DFT results

Formula, Symmetry, Theory, Atomic volume [A^3/atom]
BaHfSiO5, C2/c, HSE06, 14
TiNbCo2NiAl, C2/m, SevenNet-l3i5 (machine-learned potential), 13